Li3PtGe2 [I41/amd] was studied in r²SCAN, where its calculated electronic band gap equals 0.00 eV. Within HSE06, YSc2Au3Sb4 [I-42d, No. 122] is found to have a calculated electronic band gap of 0.81 eV. Hf3N4H [P4mm, No. 99] was studied in r²SCAN, where its calculated electronic band gap equals 0.00 eV. BN [F-43m] was studied in HSEsol, where its calculated electronic band gap equals 5.72 eV. As measured, it has a band gap of 6.4 eV (zincblende, 300 K). Within HSE06, YSb3Te7Se2 [C2221, No. 20] is found to have a calculated electronic band gap of 1.08 eV. Within DD-RSH-CAM, AlTi3Si3O12N [R3, No. 146] is found to have a calculated electronic band gap of 5.83 eV. InAl2Sb3 [P3m1] was studied in HSE06, where its calculated electronic band gap equals 1.43 eV. Mg16Cr3S19 [R3, No. 146] was studied in HSE06, where its calculated electronic band gap equals 1.71 eV. Within HSE06, InTaF6 [Fm-3m, No. 225] is found to have a calculated electronic band gap of 4.69 eV. CoTaO4 [P21/c, No. 14] was studied in HSE06, where its calculated electronic band gap equals 3.31 eV. Mo2CS2 [R-3m, No. 166] was studied in HSE06, where its calculated electronic band gap equals 0.00 eV. Rb2Co2PtTe6 [P-31m, No. 162] was studied in r²SCAN, where its calculated electronic band gap equals 0.43 eV.